DFT results

Compound	System	Method	Remark	Result
monoclinic hafnium dioxide	missing hafnium atom (VHf), μ_tot(q = -2) = 0 μB, μ_tot(q = -3) = 1 μB, q = -2 in a metastable atomic configuration	HSE	one charge is never the lowest (negative U); the carrier changes its orbital on the way; one vibration describes it poorly; from an extrapolated curve; such barriers missed their lab check, and real ones can be far lower	classical capture barrier from the configuration-coordinate curves (electron capture at charge -2) 0.03 eV; Marcus capture barrier (electron capture at charge -2) 0.03 eV
polar orthorhombic (Pca21) ZrO2 with La on 12.5% of the cation sites and Ta on 12.5% of the cation sites	stress-free, one quasi-random Zr24La4Ta4O64 cell, single domain, axis 1 the long one and 3 along the polarization as counted from fluorite	r²SCAN	not checked against measurements; the polar phase is strongly distorted	elastic constant C44 64 GPa; elastic constant C55 14 GPa; elastic constant C66 52 GPa
gas-phase reaction Al(N(CH3)2)2F → Al(N(CH3)2)(CH3N)F + CH3	-	a collision-limit estimate on PBE0-D3(BJ) with Lindemann falloff	not checked against measurements	log10 of an upper bound on the rate constant in s⁻¹ (300 °C, in 100 Pa of N2) -12.5
a Ga dangling bond (backed by three As) near the interface of HfO2 on GaAs(110)	0.9 Å into the GaAs from interface 2, the lower (110) face of GaAs against HfO2	r²SCAN	one site in one model; the same calculation in HSE06 failed its lab check on Si and SiC	effective correlation energy U (charge 0) 0.09 eV
gaseous ZrHCl	name: chlorohydridozirconium	PBE0-D3(BJ)//ωB97X-D3(BJ)	the singlet is spin-contaminated, so the true gap is probably about twice this	electronic energy of the singlet relative to the triplet 0.16 eV
Ti at the grain boundary of a Σ7 (321)[-111] symmetric tilt bicrystal of bcc Mo	on Mo sites, solute coverage 5.38 atoms/nm²	r²SCAN	the solute's site lies off the boundary plane; the solute changed the boundary's structure	shortest Ti-Mo distance 2.70 Å; shortest Ti-Ti distance 2.73 Å; Bader charge of the Ti solute 1.04 e; expansion normal to the boundary, relative to the clean one 0.00 Å
N in place of O at the head-to-tail 90° domain wall on (011) in polar orthorhombic (Pca21) Hf0.5Zr0.5O2	a twin that exchanges b and c, by the operation (a,c,b), cations ordered in planes that alternate along a, charge -1, defect at (0.25, 0.75, 0.75) of the non-polar parent's cell, 3-fold O site, one defect per 75 Å² of wall, wall moving with oxygen staying in its cation tetrahedron	r²SCAN+rVV10	not checked against measurements	barrier for the same area of wall without the defect 0.067 eV
3-layer stack of BN in Ab Bc Ca stacking	stacking notation starts at the bottom, capitals mark anions	rev-vdW-DF2 with spin-orbit coupling	not checked against measurements	calculated band gap 4.21 eV